Computed values

formula & symmetry & method & result \\
\hline
Sc$_4$CNS$_2$ & P2/m & r2SCAN & nearest neighbours (Sc–C) 2.30 Å; nearest neighbours (Sc–N) 2.31 Å; nearest neighbours (Sc–S) 2.60 Å \\
SrZrP$_2$ & R-3m & HSE06 & computed band gap 0.00 eV \\
Ba$_3$Ag$_2$Zn$_2$P$_4$ & P-3m1 & r²SCAN+rVV10 & interband ε2 (3 eV) 11; interband ε2 (5 eV) 10 \\
LiPa$_2$O$_5$ & C2/c & HSE06 & sizes of the largest moments within atomic spheres (Pa) 0.39 μB \\